First-principles data

| Crystal | Case | Functional | Result |
|---|---|---|---|
| Nb3 adsorbed on clean wurtzite ZnO(10-10) | lowest in energy among the heaped or upright isomers | r2SCAN+rVV10 | shortest Nb-Nb internuclear distance in the cluster 2.40 angstrom; nearest-neighbour distance to surface O 2.00 angstrom; total Bader charge of the cluster 2.34 e; sum of the Hirshfeld spin moments of the cluster atoms 0.1 μB; cluster–substrate binding energy excluding the relaxation of the detached cluster (positive = bound) 7.04 eV |
| Nb cluster with 4 atoms on Cu(100) | most stable of the structures adsorbed flat | r2SCAN+rVV10 | shortest Nb-Nb internuclear distance in the cluster 2.41 angstrom; nearest-neighbour distance to surface Cu 2.58 angstrom; total Bader charge of the cluster 1.41 e; sum of the Hirshfeld spin moments of the cluster atoms 0.0 μB; cluster–substrate binding energy excluding the relaxation of the detached cluster (positive = bound) 10.35 eV |